Computed values

Si, Pt at a substitutional site complexed with As at a substitutional site, charge 0, spin 1/2, about Cs symmetry, nucleus: Si with 1 Pt at 2.31 Å and 3 Si at 2.33 to 2.39 Å, 2.31 Å from the atom with the most spin
functional: r2SCAN on HSE06 geometries
net spin on the atom (in its Voronoi cell): 0.015 electrons